{"compound": "InGaN2", "space_group": "P3m1", "method": "rev-vdW-DF2", "V/N [Å3/atom]": 14}
{"compound": "β-V2N", "space_group": "#162", "method": "revPBE", "average DOS within approximately ±0.2 eV of the Fermi level [states/eV per atom]": 0.542}